Computed values

Sc3Zr3MnSb2 (space group P-62m), neutral Mn-on-Zr antisite, 27-atom cell, from the pure elements
functional: DFT-PBEsol
remark: doubtful: it relaxed to a cell whose proportions differ from the given one's by over 8%
formation enthalpy: 1.1 eV